DFT results

| crystal | space group | method | energy liberated on incorporation of F2 [eV per molecule] | F2 uptake by weight in the first reaction step [%] |
|---|---|---|---|---|
| Mn5PdPt4 | P4/m, no. 83 | r2SCAN meta-GGA | 7.79 | 1.6 |